hexagonal V₂W₃N₅ (P-6m2, No. 187) | MVS | DOS near E_F (about ±0.4 eV) 0.389 states/eV per atom
tetragonal Mg₄La₅Ag (P4/mmm, No. 123), In_Ag, substituted fraction x = 1/4 | BEEF-vdW | DOS near E_F (about ±0.4 eV) 1.121 states/eV per atom
cubic Zr₆AuSn (Pm-3, No. 200), Sn_Au×, supercell of 32 atoms | r²SCAN+SOC | DOS near E_F (about ±0.4 eV) 0.875 states/eV per atom
Co2Pd (P-62m), neutral Co-on-Pd antisite, 36-atom cell | r²SCAN+rVV10 | DOS near E_F (about ±0.4 eV) 0.779 states/eV per atom | spin polarisation near the Fermi level -65.27 % | total magnetization of the cell 50.03 μ_B | highest spin moment of any atom 2.025 μ_B
cubic MnFe₂Si (Fm-3m, No. 225), Pt_Si, substituted fraction x = 1/8 | MS0 | DOS near E_F (about ±0.4 eV) 0.661 states/eV per atom | spin polarisation near the Fermi level 58.23 % | total magnetization of the cell 25.27 μ_B | highest spin moment of any atom 2.561 μ_B
cubic TiFe₃C (Pm-3m, No. 221), Hf_Ti, substituted fraction x = 1/8 | DFT-PBEsol | DOS near E_F (about ±0.4 eV) 0.668 states/eV per atom
D03 Cu₃Al, Ti_Al, substituted fraction x = 1/8 | DFT-HSE06 | DOS near E_F (about ±0.4 eV) 0.314 states/eV per atom
hexagonal Cu₇Ag (P-6m2, No. 187) | SCAN | DOS near E_F (about ±0.4 eV) 0.326 states/eV per atom
A15 Cr₃Ge, Si_Ge, substituted fraction x = 1/8 | DFT-PBEsol | DOS near E_F (about ±0.4 eV) 0.737 states/eV per atom
monoclinic Sc₅CO₅ (C2/m, No. 12), Scᵢ×, supercell of 33 atoms | DFT (LDA) | DOS near E_F (about ±0.4 eV) 0.240 states/eV per atom
La3Rh9B2Sb (P-3m1), Cl substituting for B, 1 in 4 | AM05 | DOS near E_F (about ±0.4 eV) 0.673 states/eV per atom
tetragonal Ti₅Ge₂Sb (I4/mcm, No. 140), V_Sb×, supercell of 32 atoms | DFT-r2SCAN | DOS near E_F (about ±0.4 eV) 1.064 states/eV per atom
trigonal ScPdSi (P31m, No. 157) | DFT-HSE06 | DOS near E_F (about ±0.4 eV) 0.397 states/eV per atom
tetragonal SrRhCoSi₂ (I-4m2, No. 119), Ge_Si, substituted fraction x = 1/10 | DFT-r2SCAN | DOS near E_F (about ±0.4 eV) 0.387 states/eV per atom
rhombohedral Zr₃V₂C₅ (R-3m, No. 166) | rMS-RPBEl (remark: doubtful: the cell's symmetry or starting geometry may have kept it from a lower structure) | DOS near E_F (about ±0.4 eV) 0.360 states/eV per atom
Ta₃Mo₃S₅NSe₆, freestanding sheet, distant pair | optB86b-vdW | DOS near E_F (about ±0.4 eV) 0.518 states/eV per atom